DFT results

Crystal & Space group & Case & Functional & Remark & V/N [Å³/atom] \\
\hline
orthorhombic Cu2HgGeS2Se2 & Fmm2 & - & r2SCAN meta-GGA & - & 21.5 \\
orthorhombic V5Ir & Cmmm & - & r2SCAN meta-GGA & - & 13.2 \\
HfZrMoCu & F-43m & - & r2SCAN+rVV10 & - & 17.5 \\
orthorhombic Pb3Ge5 & Amm2 & under biaxial strain of +0.75% in the (010) plane & HSE06 hybrid DFT & - & 29.7 \\
tetragonal AgSn & I4_1/amd & - & r2SCAN-L & - & 22.2 \\
trigonal In4P3Sb & P3m1 & - & rMS-RPBEl & - & 28.5 \\
MgPt2In & I4/mmm & -1.5% biaxial strain in the (001) plane & optB88-vdW & - & 16.8 \\
rhombohedral Ti3W2 & R-3m & - & DFT (PBEsol) & - & 15.9 \\
tetragonal SrFeN & P4/nmm & - & MACE-MPA-0 (machine-learned potential) & doubtful: it relaxed to a cell whose proportions differ from the given one's by over 8% & 17.7 \\
Al4GeHfO10 & Amm2 & - & HSE06 hybrid DFT & - & 10.4 \\
Sn3SeTe2 & Immm & - & PET-OMat-S (machine-learned potential) & - & 31.1 \\
cubic MgBe3Se4 & P-43m & - & SOGGA & - & 18.9 \\
monoclinic SrCu3S3O & Pm & - & r2SCAN+D3(BJ)-ATM & - & 19.0 \\
tetragonal SrRu2Si2 & I4/mmm & - & HSE06 hybrid DFT & - & 18.2 \\
orthorhombic MgCuZn3O5 & Imm2 & - & DFT (PBEsol) & - & 11.7 \\
rhombohedral KNa2Au3As2 & R-3m & - & HSE06 hybrid DFT & - & 24.6 \\
Al6P5As & P-4m2 & +0.8% uniaxial strain along [001] & r2SCAN meta-GGA & - & 20.9 \\
trigonal CsLiAg2Te2 & P-3m1 & - & SevenNet-0+D3(BJ) (machine-learned potential) & - & 28.5 \\
tetragonal Y4ZnAl3 & P4/mmm & - & DFT (PBEsol) & - & 22.5 \\
rhombohedral In3GaAlN5 & R3m & - & PET-MAD-S 1.6 (machine-learned potential) & - & 13.7 \\
Mg4ZnS2Se3 & Imm2 & - & MACE-MPA-0 (machine-learned potential) & - & 24.9 \\
trigonal GaPSiS & P3m1 & - & PBEsol+D3(BJ) & - & 19.9 \\
monoclinic HgAuBi2As2 & Pm & - & HSE06 hybrid DFT & - & 26.2 \\
hexagonal Ga2TeS & P6_3mc & pressurized to 4 GPa & r2SCAN+D3(BJ) & - & 23.5 \\